DFT results

Calculations on BaIn₂Sn₃ (space group C2/m) with DFT (r2SCAN) yield a DOS at EF of 0.41 per eV per atom. Calculations on ordered Ba₀.₆₂₅Sr₀.₂₅Ca₀.₁₂₅ (space group Pmc2₁) with DFT (r2SCAN) yield a DOS at EF of 1.03 per eV per atom. Calculations on BiSc₃N₂ (space group P6₃/mmc) with DFT (r2SCAN) yield a DOS at EF of 0.39 per eV per atom. With r2SCAN+rVV10, we obtain for Y6Si2BiTe3 (space group C2/m) a DOS at EF of 0.21 per eV per atom. Calculations on As4Te3 (space group R-3m) with r2SCAN+rVV10 yield a DOS at EF of 0.050 per eV per atom. With DFT (r2SCAN), we obtain for Zr₄FeAg (space group P4/mcc) a DOS at EF of 0.77 per eV per atom. With DFT (r2SCAN), we obtain for YTi2Rh4Al (space group R-3m) a DOS at EF of 1.08 per eV per atom. With DFT (r2SCAN), we obtain for ZrTi3Mn2 (space group P4/mmm) a DOS at EF of 0.96 per eV per atom. With DFT (r2SCAN), we obtain for Hf₂ZrPd₂Cu₂As₄ (space group Pm) a DOS at EF of 0.37 per eV per atom. With r2SCAN+rVV10, we obtain for 4Hc-TaSe₂ (space group P6₃mc) a DOS at EF of 0.45 per eV per atom. Calculations on CrCo₅Al₄ (space group P4/mmm) with DFT (r2SCAN) yield a DOS at EF of 0.37 per eV per atom. Calculations on EuCu₂ (space group Imma) with DFT (r2SCAN) yield a DOS at EF of 0.52 per eV per atom. Calculations on SrPtCu (space group Imma) with DFT (r2SCAN) yield a DOS at EF of 0.24 per eV per atom. Calculations on La₂YGaC (space group P4/mmm) with DFT (r2SCAN) yield a DOS at EF of 0.42 per eV per atom. Calculations on Sr₃CaMg₃ (space group Cmmm) with DFT (r2SCAN) yield a DOS at EF of 0.78 per eV per atom. Calculations on Nb₂WTe₄Se₂ (space group R3m) with r2SCAN+rVV10 yield a DOS at EF of 0.30 per eV per atom. With DFT (r2SCAN), we obtain for PtAuZn2 (space group P4/mmm) a DOS at EF of 0.30 per eV per atom. Calculations on rhombohedral Ni₃C with DFT (r2SCAN) yield a DOS at EF of 0.67 per eV per atom. Calculations on WNi₆Al (space group P4/mmm) with DFT (r2SCAN) yield a DOS at EF of 0.78 per eV per atom. Calculations on RaNbO₃ (space group Pm-3m) with DFT (r2SCAN) yield a DOS at EF of 0.26 per eV per atom. With DFT (r2SCAN), we obtain for ScRuSb (space group Pnma) a DOS at EF of 0.21 per eV per atom. With DFT (r2SCAN), we obtain for VCoIrAl (space group F-43m) a DOS at EF of 0.25 per eV per atom. With DFT (r2SCAN), we obtain for Ba₂Ga₇Si (space group P-4m2) a DOS at EF of 0.24 per eV per atom. With DFT (r2SCAN), we obtain for V₆CrGe (space group Amm2) a DOS at EF of 1.01 per eV per atom.